First-principles data

1. Ta in Im-3m, no. 229, [1-11]-oriented step edge on the (110) face, unreconstructed, monatomic height: PBEsol (remark: not checked against measurements; not resolved from the numerical error) step interaction parameter A (E_int/L = A/w² for step length L and terrace width w) 440 meV Å
2. TiN in Fm-3m, no. 225, [011]-oriented step edge on the (100) face, unreconstructed, monatomic height: PBEsol (remark: not checked against measurements; not resolved from the numerical error) step interaction parameter A (E_int/L = A/w² for step length L and terrace width w) 952 meV Å
3. Al in Fm-3m, no. 225, [011]-oriented step edge on the (100) face, unreconstructed, monatomic height: PBEsol (remark: not checked against measurements; not converged with the slab's thickness or the k-mesh; not resolved from the numerical error) step interaction parameter A (E_int/L = A/w² for step length L and terrace width w) 25 meV Å
4. NiAl in Pm-3m, step along [1-10] on the (110) surface, unreconstructed, one layer high: LDA on rescaled PBEsol geometries (remark: not checked against measurements; not resolved from the numerical error) step interaction parameter A (E_int/L = A/w² for step length L and terrace width w) 381 meV Å